DFT-r2SCAN gives AgAlGeS4 (I-4) (+2% uniaxial strain parallel to [001]) a threshold energy for strong absorption (10 per micrometer) of 3.050 eV, a reflectivity at 589 nm of 19.39 %, an index of refraction at 589 nm of 2.574, an optical extinction coefficient at a wavelength of 589 nm of 0.000, an index of refraction at 193 nm of 2.280 and an optical extinction coefficient at a wavelength of 193 nm of 1.466.
TPSS predicts that AgAlO2 (silver aluminum oxide) (P63/mmc) (+1.2% isotropic strain within the (11-20) plane) has a threshold energy for strong absorption (10 per micrometer) of 2.975 eV, a reflectivity at 589 nm of 20.95 %, an index of refraction at 589 nm of 2.688, an optical extinction coefficient at a wavelength of 589 nm of 0.000, an index of refraction at 193 nm of 0.930 and an optical extinction coefficient at a wavelength of 193 nm of 0.763.
GW (G0W0@HSE06) predicts that Al8N2AsP3Sb2 (C2) (using the Ga8N2AsP3Sb2 cell parameters) has a threshold energy for strong absorption (10 per micrometer) of 2.829 eV, a reflectivity at 589 nm of 27.76 %, an index of refraction at 589 nm of 3.227, an optical extinction coefficient at a wavelength of 589 nm of 0.001, an index of refraction at 193 nm of 2.009 and an optical extinction coefficient at a wavelength of 193 nm of 2.593.
DFT-PBEsol gives Si3GeC6 (Cm) ([100] axis strained by +2.4%, remaining dimensions unchanged) a threshold energy for strong absorption (10 per micrometer) of 3.312 eV, a reflectivity at 589 nm of 26.62 %, an index of refraction at 589 nm of 3.131, an optical extinction coefficient at a wavelength of 589 nm of 0.046, an index of refraction at 193 nm of 3.510 and an optical extinction coefficient at a wavelength of 193 nm of 2.320.
DFT-PBEsol predicts that antiperovskite Sr3GeO (Pnma) (pressure: 2 GPa) (remark: doubtful) has a threshold energy for strong absorption (10 per micrometer) of 0.638 eV.
DFT-PBEsol gives intermetallic LiTiPtGa (F-43m) a threshold energy for strong absorption (10 per micrometer) of 1.592 eV, a reflectivity at 589 nm of 67.26 %, an index of refraction at 589 nm of 4.353, an optical extinction coefficient at a wavelength of 589 nm of 4.953, an index of refraction at 193 nm of 1.032 and an optical extinction coefficient at a wavelength of 193 nm of 2.505.
mBJ predicts that BaAgPO4 (I-4) has a threshold energy for strong absorption (10 per micrometer) of 6.723 eV, a reflectivity at 589 nm of 4.406 %, an index of refraction at 589 nm of 1.531, an optical extinction coefficient at a wavelength of 589 nm of 0.000, an index of refraction at 193 nm of 1.753 and an optical extinction coefficient at a wavelength of 193 nm of 0.067.
DD-r2SCANH predicts that α-NO2 has a threshold energy for strong absorption (10 per micrometer) of 7.676 eV, a reflectivity at 589 nm of 6.141 %, an index of refraction at 589 nm of 1.659, an optical extinction coefficient at a wavelength of 589 nm of 0.000, an index of refraction at 193 nm of 2.038 and an optical extinction coefficient at a wavelength of 193 nm of 0.003.
HSE06+D3 predicts that H8TiN2F6 (P-3m1) has a threshold energy for strong absorption (10 per micrometer) of 7.315 eV, a reflectivity at 589 nm of 3.901 %, an index of refraction at 589 nm of 1.492, an optical extinction coefficient at a wavelength of 589 nm of 0.000, an index of refraction at 193 nm of 1.700 and an optical extinction coefficient at a wavelength of 193 nm of 0.000.
DFT-r2SCAN predicts that ZnCd3S4 (Pm) has a threshold energy for strong absorption (10 per micrometer) of 3.445 eV, a reflectivity at 589 nm of 19.00 %, an index of refraction at 589 nm of 2.522, an optical extinction coefficient at a wavelength of 589 nm of 0.224, an index of refraction at 193 nm of 2.397 and an optical extinction coefficient at a wavelength of 193 nm of 1.347.
DFT-PBEsol predicts that MgCu2F8 (magnesium copper fluoride) (I422) has a threshold energy for strong absorption (10 per micrometer) of 1.404 eV, a reflectivity at 589 nm of 14.39 %, an index of refraction at 589 nm of 1.975, an optical extinction coefficient at a wavelength of 589 nm of 0.614, an index of refraction at 193 nm of 1.072 and an optical extinction coefficient at a wavelength of 193 nm of 0.023.
DFT-r2SCAN gives NaAlTiSe4 (sodium aluminum titanium selenide) (I-4) a threshold energy for strong absorption (10 per micrometer) of 2.293 eV, a reflectivity at 589 nm of 26.18 %, an index of refraction at 589 nm of 3.085, an optical extinction coefficient at a wavelength of 589 nm of 0.171, an index of refraction at 193 nm of 2.044 and an optical extinction coefficient at a wavelength of 193 nm of 1.181.
DFT-PBEsol gives Mg4HgSe5 (R-3m) (on the lattice of Mg4HgS5) a threshold energy for strong absorption (10 per micrometer) of 2.678 eV, a reflectivity at 589 nm of 30.11 %, an index of refraction at 589 nm of 3.426, an optical extinction coefficient at a wavelength of 589 nm of 0.126, an index of refraction at 193 nm of 2.261 and an optical extinction coefficient at a wavelength of 193 nm of 2.519.
DFT-PBEsol predicts that Zn3Se2Te (I-4m2) (+2% uniaxial strain parallel to [100]) has a threshold energy for strong absorption (10 per micrometer) of 2.456 eV, a reflectivity at 589 nm of 28.36 %, an index of refraction at 589 nm of 3.257, an optical extinction coefficient at a wavelength of 589 nm of 0.252, an index of refraction at 193 nm of 1.810 and an optical extinction coefficient at a wavelength of 193 nm of 2.283.
HSE12s gives Mg2SiO4 (P-3m1) (-2.25% uniaxial strain parallel to [1-100]) a threshold energy for strong absorption (10 per micrometer) of 8.198 eV, a reflectivity at 589 nm of 5.201 %, an index of refraction at 589 nm of 1.591, an optical extinction coefficient at a wavelength of 589 nm of 0.000, an index of refraction at 193 nm of 1.721 and an optical extinction coefficient at a wavelength of 193 nm of 0.000. When unstrained Mg2SiO4 (forsterite) is measured, the refractive index is 1.67 (at 589 nm, single value for birefringent crystal).
DFT-HSE06 predicts that Na4AlGaF10 (sodium aluminum gallium fluoride) (C2/m) (shear strain of +3.6% between the [100] and [010] directions) has a threshold energy for strong absorption (10 per micrometer) of 9.262 eV, a reflectivity at 589 nm of 1.810 %, an index of refraction at 589 nm of 1.311, an optical extinction coefficient at a wavelength of 589 nm of 0.000, an index of refraction at 193 nm of 1.363 and an optical extinction coefficient at a wavelength of 193 nm of 0.000.
SCAN0 predicts that AuRhO2 (R-3m) (+5.4% shear strain between [1-100] and [0001]) has a threshold energy for strong absorption (10 per micrometer) of 3.458 eV, a reflectivity at 589 nm of 25.90 %, an index of refraction at 589 nm of 3.073, an optical extinction coefficient at a wavelength of 589 nm of 0.000, an index of refraction at 193 nm of 2.365 and an optical extinction coefficient at a wavelength of 193 nm of 2.269.
DFT-PBEsol gives Na2AlH5 (sodium aluminum hydride) (P4/mmm) (+3.6% isotropic strain within the (110) plane) a threshold energy for strong absorption (10 per micrometer) of 4.469 eV, a reflectivity at 589 nm of 9.943 %, an index of refraction at 589 nm of 1.921, an optical extinction coefficient at a wavelength of 589 nm of 0.002, an index of refraction at 193 nm of 2.136 and an optical extinction coefficient at a wavelength of 193 nm of 1.767.
DFT-PBEsol predicts that AlIn2GaN4 (aluminum indium gallium nitride) (I-4) has a threshold energy for strong absorption (10 per micrometer) of 2.508 eV, a reflectivity at 589 nm of 21.49 %, an index of refraction at 589 nm of 2.673, an optical extinction coefficient at a wavelength of 589 nm of 0.357, an index of refraction at 193 nm of 2.358 and an optical extinction coefficient at a wavelength of 193 nm of 1.496.
DFT-PBEsol predicts that ZnO (P3m1) (+2.4% biaxial strain in the (0001) plane) has a threshold energy for strong absorption (10 per micrometer) of 2.467 eV, a reflectivity at 589 nm of 14.23 %, an index of refraction at 589 nm of 2.120, an optical extinction coefficient at a wavelength of 589 nm of 0.389, an index of refraction at 193 nm of 2.040 and an optical extinction coefficient at a wavelength of 193 nm of 0.700. Experiment gives unstrained ZnO (phase not stated) a refractive index of 1.99 (at 589 nm, single value).
DFT-r2SCAN gives MgGa2SiO6 (R3) a threshold energy for strong absorption (10 per micrometer) of 5.665 eV, a reflectivity at 589 nm of 9.085 %, an index of refraction at 589 nm of 1.863, an optical extinction coefficient at a wavelength of 589 nm of 0.000, an index of refraction at 193 nm of 2.144 and an optical extinction coefficient at a wavelength of 193 nm of 0.247.
HLE17 predicts that Ba2Bi2O5 (P21/c) has a threshold energy for strong absorption (10 per micrometer) of 3.589 eV, a reflectivity at 589 nm of 14.78 %, an index of refraction at 589 nm of 2.249, an optical extinction coefficient at a wavelength of 589 nm of 0.000, an index of refraction at 193 nm of 1.897 and an optical extinction coefficient at a wavelength of 193 nm of 1.285.
DFT-r2SCAN gives HfZr2TiO8 (hafnium zirconium titanium oxide) (I4/mmm) a threshold energy for strong absorption (10 per micrometer) of 2.869 eV, a reflectivity at 589 nm of 20.06 %, an index of refraction at 589 nm of 2.623, an optical extinction coefficient at a wavelength of 589 nm of 0.000, an index of refraction at 193 nm of 2.144 and an optical extinction coefficient at a wavelength of 193 nm of 1.031.
HLE16 predicts that CS2 (Cmce) (-2.4% biaxial strain in the (001) plane, other dimensions held) has a threshold energy for strong absorption (10 per micrometer) of 3.696 eV, a reflectivity at 589 nm of 13.09 %, an index of refraction at 589 nm of 2.134, an optical extinction coefficient at a wavelength of 589 nm of 0.000, an index of refraction at 193 nm of 1.035 and an optical extinction coefficient at a wavelength of 193 nm of 0.007.